Computed values

crystal, symmetry, case, theory, remark, specific surface energy [J m-2]
LiNb₂O₅ (01-1), "P1, No. 1", -, r2SCAN, may be polar, 0.92
Sr₂La₂MgZr₃O₁₂ (100), "P1, No. 1", -, r2SCAN, -, 1.32
Sc2Co3Cu, R-3m, (10-17) surface, r2SCAN, -, 1.99
Y₃InO₆ (21-34), "R-3, No. 148", -, r2SCAN, -, 1.33
MnSn(PO₄)₂ (10-1), "P2₁/m, No. 11", -, r²SCAN+U, -, 0.70
HfNb₅C₄ (100), "C2/m, No. 12", -, r2SCAN, -, 2.26
BiCuTe₂ (11-20), "P3m1, No. 156", -, r²SCAN+rVV10, -, 0.44
BiS2, C2/m, (311) surface, r²SCAN+D4, -, 0.45
TcIr₃ (20-21), "P6₃/mmc, No. 194", -, r2SCAN, -, 2.93
Hg₂SnGeAs₄ (001), "I-4, No. 82", -, r²SCAN+rVV10, -, 0.67
HoAu3Al7, R-3c, (10-10) surface, PBEsol, -, 1.50
Heusler Co₂MnSn (331), -, -, r²SCAN+rVV10, -, 2.29